Calculated properties

amorphous HfO2 with 6.7 OH per nm², methoxo(methyl)bis(methylcyclopentadienyl)hafnium adsorbed on a full inhibitor layer of aniline (bound by aniline + OH* → C6H6N* + H2O; 4.2 per nm²), 1.19 nm² cell, gas at 10 Pa | transition-state theory on rev-vdW-DF2//r2SCAN+rVV10 (remark: not checked against measurements; one patch of a glass that a learned potential made; with estimated vibrations) | log10 of the equilibrium fractional coverage by the intact molecule, ignoring reactions (250 °C): -9.1
NH<sub>2</sub>/NH-terminated amorphous Si<sub>3</sub>N<sub>4</sub> (4.3 NH<sub>2</sub>/nm², 4.3 NH/nm²), RuO4 adsorbed on a full inhibitor layer of octylphosphonic acid (bound by OctPO3H2 + NH2* → PC8H18O3* + NH3; 4.3 per nm²), less one molecule per cell,, cell footprint 1.16 nm², gas pressure set to 10 Pa | transition-state theory on rev-vdW-DF2//r2SCAN+rVV10 (remark: not checked against measurements; one patch of a glass that a learned potential made; the reference layer relaxed to a lower form; the slab has a lower form; with estimated vibrations) | log10 of the equilibrium fractional coverage by the intact molecule, ignoring reactions (250 °C): -9.4
a-SiO<sub>2</sub> (4.1 OH/nm²), Mo(CO)6 adsorbed on a full inhibitor layer of (dimethylamino)trimethylsilane (bound by SiMe3(NMe2) + H* → SiC3H9* + C2H7N; 2.8 per nm²), cell footprint 1.45 nm², gas pressure set to 10 Pa | transition-state theory on r2SCAN+rVV10 (remark: not checked against measurements; one patch of a glass that a learned potential made; the slab has a lower form; with estimated vibrations) | log10 of the equilibrium fractional coverage by the intact molecule, ignoring reactions (250 °C): -8.1
clean TiN(100), tricarbonyl(trimethylenemethane)ruthenium adsorbed on a full inhibitor layer of methanethiol (bound by MeSH → CH3S* + ½ H2; 6.2 per nm²), less one molecule per cell,, cell footprint 1.78 nm², gas pressure set to 10 Pa | transition-state theory on r2SCAN+rVV10 (remark: not checked against measurements; with estimated vibrations) | log10 of the equilibrium fractional coverage by the intact molecule, ignoring reactions (250 °C): -11.1